DFT (r2SCAN) predicts that the (112) facet of Fe8Al2Si [C2/m] has a work function of 4.69 eV.

r²SCAN's bands fitted to HSE06's (with spin-orbit coupling) gives SiSe [Cmc21] (temperature: 600, bands: hse06, carriers: holes, doping: 19) a band gap of the bands used, in HSE06 with spin-orbit coupling of 0.90 eV.

DFT (r2SCAN) gives Tm2Fe17C3 [R-3m] a volume of 12.3 Å³ per atom.

DFT (r2SCAN) predicts that HfVSi [I4/mmm] (remark: the magnetic order is undecided) has a magnetic moment of 0.00 μB per atom.

DFT (r2SCAN) predicts that RbSc(SeO3)2 [R-3m] has a magnetic moment of 0.00 μB per atom.

Boltzmann equation in r²SCAN, with C's mass set to 3 predicts that Y2CTe [R-3m] (temperature: 300, mass of: C, mass: 3.0) (remark: without scattering by electrons; metallic, and in good metals electrons carry most of the heat; the lattice part leaves out scattering by electrons, so may be too high) has a mean lattice thermal conductivity at 300 K by the Boltzmann equation in r2SCAN, with one element's mass changed of 8.05 W/(m K), a lattice thermal conductivity in its best direction at 300 K by the Boltzmann equation in r2SCAN, with one element's mass changed of 9.35 W/(m K), a lattice thermal conductivity in its worst direction at 300 K by the Boltzmann equation in r2SCAN, with one element's mass changed of 7.40 W/(m K), a ratio of the best direction's lattice thermal conductivity to the worst's at 300 K by the Boltzmann equation in r2SCAN, with one element's mass changed of 1.26, a mean lattice thermal conductivity with one isotope of each element at 300 K by the Boltzmann equation in r2SCAN, with one element's mass changed of 8.26 W/(m K) and a lattice thermal conductivity along a at 300 K by the Boltzmann equation in r2SCAN, with one element's mass changed of 7.40 W/(m K).

DFT (r2SCAN) predicts that Nb2BC [Cmcm] has a bulk modulus of 273 GPa.

DFT (r2SCAN) predicts that AcNi2Si2 [C2/c] has a spin polarisation of the current, negative for the minority spin of 0.00 %, a lowest plasma frequency of any direction of 2.49 eV, a highest plasma frequency of any direction of 3.89 eV, a resistivity times mean free path of 18.4 10⁻¹⁶ Ω m², a resistivity times mean free path, along the best axis of 14.8 10⁻¹⁶ Ω m² and a resistivity times mean free path, along the worst axis of 30.7 10⁻¹⁶ Ω m².

phonons alone in r²SCAN, at 300 K gives ordered YSe0.8S0.2 [R-3m] (spin-orbit: if heavy) a phonon-limited resistivity at 300 K of 47.97 μΩ cm and a mean free path of electrons at 300 K in r2SCAN, with any correction for spin-orbit coupling of 3.0 nm.

DFT (r2SCAN) predicts that Y3O4Cl [Cmcm] has a formation energy of -3.70 eV per atom.

r²SCAN+D4 predicts that ZnAl2GeN4 [Pmn21] has a formation energy of -1.04 eV per atom.

DFT (r2SCAN) predicts that the (103) facet of Tb3P2S [Immm] has a work function of 2.95 eV.

Boltzmann equation in r²SCAN+U predicts that Mg2Sn3O8 [P63mc] has a share of the lattice thermal conductivity that is tunnelling between modes at 300 K by the Boltzmann equation in r2SCAN+U of 3.18 %, a ratio of the best direction's lattice thermal conductivity to the worst's at 300 K by the Boltzmann equation in r2SCAN+U of 1.95, a lattice thermal conductivity in its worst direction at 300 K by the Boltzmann equation in r2SCAN+U of 7.28 W/(m K), a mean width of the phonons, as a share of their frequency, at 300 K by the Boltzmann equation in r2SCAN+U of 1.27 % and a mean lattice thermal conductivity in r2SCAN+U at 300 K of 11.9 W/(m K).

hybrid DFT (HSE06) gives Li3LaBi2 [P-3m1] (remark: without spin-orbit coupling) a calculated band gap of 0.30 eV.

phonons alone in r²SCAN, at 300 K gives YCCl [C2/m] a mean free path of electrons at 300 K in r2SCAN, with any correction for spin-orbit coupling of 4.5 nm and a phonon-limited resistivity at 300 K in r2SCAN, with any correction for spin-orbit coupling of 55.22 μΩ cm.

a fit to the RPA's screening (on r²SCAN's bands) gives ZnGeAsP [I212121] an inverse range of the screening of 1.22 Å⁻¹.